## α-cristobalite SiO2(101) with 4.9 OCH3 per nm², aniline adsorbed, 1.63 nm² cell
transition-state theory on rev-vdW-DF2//r2SCAN+rVV10 results
remark: not checked against measurements
Arrhenius E_des for intact molecular desorption at 250 °C: 0.45 eV
decadic logarithm of the molecular desorption rate constant in s⁻¹ at 150 °C: 11.5
decadic logarithm of the molecular desorption rate constant in s⁻¹ at 250 °C: 12.5